First-principles data

compound	symmetry	system	functional	remark	¹¹B Fermi contact term A_iso [MHz]	¹¹B anisotropic hyperfine constant b (A∥ = a + 2b) [MHz]	e²qQ/h for ¹¹B [MHz]	spin-up minus spin-down electron count in the atom's Voronoi cell [electrons]
h-boron nitride	No. 194	Mg-Mg pair (Mg(B)–Mg(B)), at the measured lattice, charge -1, spin 1/2, about C1 symmetry, nucleus: B with 3 N at 1.38 to 1.46 Å, 1.38 Å from the atom with the most spin	PBEsol on HSE06 geometries	this charge is never the stable one	-20.0	4.34	3.32	-0.001